Computed values

DFT (LDA) gives GeN$_4$Si$_2$ (#6) (+2% strain along [010], no Poisson relaxation) (remark: doubtful) a ΔE vs. the undeformed cell of 6.038 meV/atom.
DFT-PBE gives sodium bismuth sulfide (#166) (uniaxially strained by +3% along [11$\bar{2}$0]) a ΔE vs. the undeformed cell of 4.705 meV/atom and a longitudinal stress in uniaxial tension (+) or compression (−) of 2.043 GPa.
Stillinger-Weber (force field) gives ordered Cd$_{0.25}$Zn$_{0.75}$Te (#156) (uniaxially strained by +1% along [0001]) a ΔE vs. the undeformed cell of 0.544 meV/atom and a longitudinal stress in uniaxial tension (+) or compression (−) of 0.594 GPa.
DFT-PBE predicts that MgPb$_2$S$_2$Se (#71) ((001) plane strained biaxially by -3.6%) has a ΔE vs. the undeformed cell of 21.99 meV/atom and an average in-plane stress (σ$_{xx}$ + σ$_{yy}$)/2 (tensile > 0) of -4.056 GPa.
PET-OMat-S (machine-learned potential) gives Ga$_2$InLuO$_6$ (#164) ((0001) plane strained biaxially by -1%) a ΔE vs. the undeformed cell of 1.897 meV/atom and an average in-plane stress (σ$_{xx}$ + σ$_{yy}$)/2 (tensile > 0) of -2.566 GPa.
rev-vdW-DF2 gives S$_3$Se$_3$Sn$_8$Te$_2$ (#6) (uniaxially strained by -1.5% along [100]) a ΔE vs. the undeformed cell of 0.479 meV/atom and a longitudinal stress in uniaxial tension (+) or compression (−) of -0.357 GPa.
SevenNet-l3i5 (machine-learned potential) predicts that ilmenite-type manganese metastannate ((0001) plane strained biaxially by -0.75%) has a ΔE vs. the undeformed cell of 1.243 meV/atom and an average in-plane stress (σ$_{xx}$ + σ$_{yy}$)/2 (tensile > 0) of -2.122 GPa.
PET-OMat-S (machine-learned potential) predicts that Ba2Mn2Sb3Bi (I4mm) (+3% biaxial strain in the (001) plane, other dimensions held) has a ΔE vs. the undeformed cell of 11.26 meV/atom and an average in-plane stress (σ$_{xx}$ + σ$_{yy}$)/2 (tensile > 0) of 1.850 GPa.
DFT-PBE gives ordered Ga$_{0.5}$Al$_{0.5}$N (#156) ((11$\bar{2}$0) plane strained biaxially by -0.8%) a ΔE vs. the undeformed cell of 1.726 meV/atom and an average in-plane stress (σ$_{xx}$ + σ$_{yy}$)/2 (tensile > 0) of -3.048 GPa.
DFT-PBEsol predicts that In2GaN3 (Pm) (+1.2% uniaxial strain along [010]) has a ΔE vs. the undeformed cell of 1.030 meV/atom and a longitudinal stress in uniaxial tension (+) or compression (−) of 2.003 GPa.
Tersoff (force field) gives ordered Si$_{0.5}$Ge$_{0.5}$ (#44) ((010) plane strained biaxially by +0.5%) a ΔE vs. the undeformed cell of 0.630 meV/atom and an average in-plane stress (σ$_{xx}$ + σ$_{yy}$)/2 (tensile > 0) of 0.941 GPa.
BLYP predicts that Bi7Sb (R3m) (-2% uniaxial strain along [0001]) (remark: doubtful: it relaxed to a cell whose proportions differ from the given one's by over 8%) has a ΔE vs. the undeformed cell of 0.388 meV/atom and a longitudinal stress in uniaxial tension (+) or compression (−) of -0.179 GPa.
PET-OMat-S (machine-learned potential) gives B$_4$Co$_2$FeNi (#6) ((010) plane strained biaxially by +1%) a ΔE vs. the undeformed cell of 1.470 meV/atom and an average in-plane stress (σ$_{xx}$ + σ$_{yy}$)/2 (tensile > 0) of 3.124 GPa.
PET-MAD-S 1.6 (machine-learned potential) predicts that CsScBr2Cl (P4/mmm) (+0.75% biaxial strain in the (110) plane) has a ΔE vs. the undeformed cell of 0.597 meV/atom and an average in-plane stress (σ$_{xx}$ + σ$_{yy}$)/2 (tensile > 0) of 0.412 GPa.
DFT-PBE gives IGZO (#160) (under biaxial strain of +2.4% in the (0001) plane, other dimensions fixed) (remark: doubtful) a ΔE vs. the undeformed cell of 13.72 meV/atom.
PET-OMAD-S (machine-learned potential) gives ordered Hf$_{0.75}$Zr$_{0.25}$O$_2$ (#38) (uniaxially strained by -0.8% along [010]) a ΔE vs. the undeformed cell of 0.547 meV/atom and a longitudinal stress in uniaxial tension (+) or compression (−) of -1.997 GPa.
PET-OMAD-S+D3(BJ) (machine-learned potential) gives brookite (titanium dioxide) (uniaxially strained by +3% along [010]) a ΔE vs. the undeformed cell of 4.837 meV/atom and a longitudinal stress in uniaxial tension (+) or compression (−) of 5.202 GPa.
MACE-MPA-0 (machine-learned potential) predicts that MgO$_4$SiZn (#74) ((001) plane strained biaxially by -0.8%) has a ΔE vs. the undeformed cell of 0.796 meV/atom and an average in-plane stress (σ$_{xx}$ + σ$_{yy}$)/2 (tensile > 0) of -1.581 GPa.
PBEsol+D3(BJ) predicts that HgZnS2 (Cm) (-0.75% biaxial strain in the (010) plane) has a ΔE vs. the undeformed cell of 0.632 meV/atom and an average in-plane stress (σ$_{xx}$ + σ$_{yy}$)/2 (tensile > 0) of -0.611 GPa.
DFT-PBEsol predicts that Cd$_2$Hg$_2$Te$_5$Zn (#160) ((0001) plane strained biaxially by +1.5%) has a ΔE vs. the undeformed cell of 3.386 meV/atom and an average in-plane stress (σ$_{xx}$ + σ$_{yy}$)/2 (tensile > 0) of 1.023 GPa.
DFT-PBE gives GeO$_6$Si$_2$ (#5) (under biaxial strain of +3% in the (001) plane, other dimensions fixed) a ΔE vs. the undeformed cell of 5.187 meV/atom and an average in-plane stress (σ$_{xx}$ + σ$_{yy}$)/2 (tensile > 0) of 2.246 GPa.
DFT-PBEsol gives Ag (Fm-3m) (-3% uniaxial strain along [110]) (remark: doubtful) a ΔE vs. the undeformed cell of 5.421 meV/atom.
MACE-MPA-0 (machine-learned potential) gives ordered Sc$_{0.5}$In$_{0.5}$N (#31) (uniaxially strained by +2.4% along [001]) a ΔE vs. the undeformed cell of 2.359 meV/atom and a longitudinal stress in uniaxial tension (+) or compression (−) of 2.124 GPa.
DFT-PBE predicts that Ga$_2$O$_6$Zn$_3$ (#160) ((0001) plane strained biaxially by +1%) has a ΔE vs. the undeformed cell of 1.829 meV/atom and an average in-plane stress (σ$_{xx}$ + σ$_{yy}$)/2 (tensile > 0) of 2.689 GPa.